Simulation summary

Task: estimate the r²SCAN result for NaBiWMoO8 in I-4.
Answer: ΔE_hull 1 meV atom⁻¹, cohesion energy 5.41 eV atom⁻¹, density ρ 6.71 g/cm^3 and formation energy with SOC -2.051 eV atom⁻¹

Task: estimate the r2SCAN+rVV10 result for PuHCl4 in P-1.
Answer: ΔE_hull 53 meV atom⁻¹, cohesion energy 3.72 eV atom⁻¹, density ρ 4.48 g/cm^3 and formation energy with SOC -1.817 eV atom⁻¹

Task: estimate the r2SCAN+rVV10 result for C9H7ClN2S2 in P21.
Answer: ΔE_hull 323 meV atom⁻¹, cohesion energy 4.85 eV atom⁻¹ and density ρ 1.61 g/cm^3

Q: What does r²SCAN give for LiGaCl3 in Pnma?
A: The ΔE_hull is 0.0 meV atom⁻¹, the cohesion energy is 3.24 eV atom⁻¹ and the density ρ is 2.69 g/cm^3.

Task: estimate the r2SCAN+rVV10 result for RbTl2BrF2 in P21/m.
Answer: ΔE_hull 18 meV atom⁻¹, cohesion energy 3.37 eV atom⁻¹, density ρ 6.34 g/cm^3 and formation energy with SOC -1.850 eV atom⁻¹

Task: estimate the r2SCAN+rVV10 result for C7H7BrN2O in P21.
Answer: ΔE_hull 225 meV atom⁻¹, cohesion energy 4.88 eV atom⁻¹ and density ρ 1.91 g/cm^3

Task: estimate the r2SCAN+U result for K4Cu3CdF12 in Im-3m.
Answer: ΔE_hull 30 meV atom⁻¹ and density ρ 4.10 g/cm^3

Task: estimate the r2SCAN+rVV10 result for Cs3LuAs2 in Ibam.
Answer: ΔE_hull 2 meV atom⁻¹, cohesion energy 3.05 eV atom⁻¹ and density ρ 4.89 g/cm^3